Q: What does r2SCAN meta-GGA give for the H-Ga pair (Hᵢ–Ga_Ti) in rutile (TiO₂) (charge 0, C1 symmetry, local vibrational mode: the highest of 2, mainly a stretch of O-H) (remark: the perfect host has unstable modes in r2SCAN; the neighbours' giving way would lower it by roughly 1%)?
A: The anharmonic fundamental wavenumber without mode coupling is 3337 1/cm, the anharmonic first-overtone frequency is 6453 1/cm, the anharmonic fundamental wavenumber with deuterium substituted for hydrogen is 2469 1/cm, the anharmonic isotopic frequency ratio ν_H/ν_D is 1.351 and the relative anharmonic shift from the harmonic wavenumber is -5.7 %.

Task: estimate the r2SCAN meta-GGA result for Al on Zn's site next to interstitial H in zinc-blende ZnS in F-43m (charge 0, C3v symmetry, local vibrational mode: the highest of 5, mainly a stretch of Al-H) (remark: the neighbours' giving way would lower it by roughly 3%).
Answer: anharmonic fundamental wavenumber without mode coupling 1618 1/cm, anharmonic first-overtone frequency 3194 1/cm, anharmonic fundamental wavenumber with deuterium substituted for hydrogen 1168 1/cm, anharmonic isotopic frequency ratio ν_H/ν_D 1.386 and relative anharmonic shift from the harmonic wavenumber -2.7 %

Q: What does r2SCAN meta-GGA give for the H-La pair (Hᵢ–La_Zr) in HfZrO₄ in Pc (polar orthorhombic phase, Hf and Zr in alternate (001) planes, charge 0, C1 symmetry, local vibrational mode: the highest of 2, mainly a stretch of O-H) (remark: the neighbours' giving way would lower it by roughly 1%)?
A: The anharmonic fundamental wavenumber without mode coupling is 3402 1/cm, the anharmonic first-overtone frequency is 6609 1/cm, the anharmonic fundamental wavenumber with deuterium substituted for hydrogen is 2510 1/cm, the anharmonic isotopic frequency ratio ν_H/ν_D is 1.355 and the relative anharmonic shift from the harmonic wavenumber is -5.2 %.